| compound | symmetry | case | method | remark | energy per atom relative to the bulk crystal at 0 K (excess atoms referenced to Al metal) [eV atom⁻¹] | surface energy per nominal area at 0 K (excess atoms referenced to Al metal) [J/m2] |
|---|---|---|---|---|---|---|
| Cu2Al3 | #164 | free-standing (10-10) slab, 1.14 nm thick,, 10 atomic planes thick, aluminum outermost on each side | r2SCAN | not checked against measurements | 0.229 | 1.44 |